{"compound": "Ca-doped rock-salt BaO (4 Ca replacing Ba in 16 formula units)", "system": "one quasi-random cell, stress-free, space group P1, pseudocubic axes a ≤ b ≤ c, single domain at 0 K and fixed strain", "method": "DFT (PBEsol)", "remark": "the same calculation in r2SCAN+rVV10 missed its lab check; the cell is polar, so this may be a frozen ferroelectric's response", "⟨εs⟩": 40.2, "static εr (E ∥ a)": 55.8, "static dielectric constant along b": 38.7, "static dielectric tensor component εcc": 26.2}
{"compound": "tetragonal (P42/nmc) Hf0.25Zr0.75O2 with Mg on 6.25% of the cation sites and compensating vacancies on 3.12% of the O sites", "system": "stress-free, one quasi-random Zr23Hf7Mg2O62 cell", "method": "DFT (PBEsol)", "remark": "the same calculation in r2SCAN+rVV10 missed its lab check", "⟨ε^S⟩, static relative permittivity": 43.6, "smallest eigenvalue of the static εr tensor at zero strain change": 22.0, "middle principal static relative permittivity at fixed strain": 42.0, "largest principal low-frequency dielectric constant, clamped (fixed strain)": 66.8}
{"compound": "monoclinic (P21/c) HfO2 with Sc on 6.25% of the cation sites and Mo on 3.12% of the cation sites", "system": "stress-free, one quasi-random Hf29Sc2MoO64 cell", "method": "HSE06 hybrid DFT", "⟨ε^S⟩, static relative permittivity": 17.8, "smallest eigenvalue of the static εr tensor at zero strain change": 14.6, "middle principal static relative permittivity at fixed strain": 18.3, "largest principal low-frequency dielectric constant, clamped (fixed strain)": 20.5}
{"compound": "monoclinic (P21/c) Hf0.5Zr0.5O2 with Si on 3.12% of the cation sites and Ce on 3.12% of the cation sites", "system": "stress-free, one quasi-random Hf15Zr15SiCeO64 cell", "method": "DFT (PBEsol)", "⟨ε^S⟩, static relative permittivity": 19.3, "smallest eigenvalue of the static εr tensor at zero strain change": 16.4, "middle principal static relative permittivity at fixed strain": 19.7, "largest principal low-frequency dielectric constant, clamped (fixed strain)": 22.0}
{"compound": "polar orthorhombic (Pca21) HfO2 with Tb on 18.8% of the cation sites and compensating vacancies on 4.69% of the O sites", "system": "stress-free, one quasi-random Hf26Tb6O61 cell", "method": "r2SCAN+rVV10", "remark": "the polar phase is strongly distorted", "⟨ε^S⟩, static relative permittivity": 24.1, "ε11^S (static, a = long axis)": 21.4, "low-frequency dielectric constant along [010], clamped cell": 24.1, "static relative permittivity εr along the polar c-axis at constant strain": 26.8}
{"compound": "polar orthorhombic HfO2 (space group Pca2_1) with 3.12% of the cations replaced by Ba and 6.25% by Ta", "system": "stress-free, one quasi-random Hf29Ta2BaO64 cell", "method": "DFT-LDA", "⟨ε^S⟩, static relative permittivity": 22.5, "ε11^S (static, a = long axis)": 20.3, "low-frequency dielectric constant along [010], clamped cell": 25.3, "static relative permittivity εr along the polar c-axis at constant strain": 21.9}
{"compound": "tetragonal (P42/nmc) HfO2 with La on 3.12% of the cation sites, Y on 3.12% of the cation sites and compensating vacancies on 1.56% of the O sites", "system": "stress-free, one quasi-random Hf30LaYO63 cell", "method": "HSE06 hybrid DFT", "remark": "the same calculation in r2SCAN+rVV10 missed its lab check; the tetragonal cell is distorted, and is tetragonal only on average", "⟨ε^S⟩, static relative permittivity": 29.8, "smallest eigenvalue of the static εr tensor at zero strain change": 21.3, "middle principal static relative permittivity at fixed strain": 30.7, "largest principal low-frequency dielectric constant, clamped (fixed strain)": 37.3}
{"compound": "barium and tantalum co-doped tetragonal-phase HfO2 (P42/nmc), at 6.25% and 12.5% of cation sites, respectively", "system": "stress-free, one quasi-random Hf26Ta4Ba2O64 cell", "method": "r2SCAN+rVV10", "remark": "this method missed its lab check; the tetragonal cell is distorted, and is tetragonal only on average", "⟨ε^S⟩, static relative permittivity": 31.2, "smallest eigenvalue of the static εr tensor at zero strain change": 25.1, "middle principal static relative permittivity at fixed strain": 32.9, "largest principal low-frequency dielectric constant, clamped (fixed strain)": 35.5}